Calculated properties

Formula  Case  Functional  Remark  IR intensity per cell with the field normal to the surface [km/mol]
(101)-oriented alpha-cristobalite SiO2 with 4.9 Q3 Si-OH surface sites per nm²  band of the N-H stretch of hydrogen-bonded NH2 bonded to Mo (one mode per cell) at the reacting site after the step O-MoOCl3* + NH3 → O-MoOCl2(NH2)* + HCl (earlier: MoOCl4 binds at O-H and loses Cl as HCl), slab model with a cell area of 1.6 nm²  rev-vdW-DF2  not checked against measurements; the product may have lower forms  67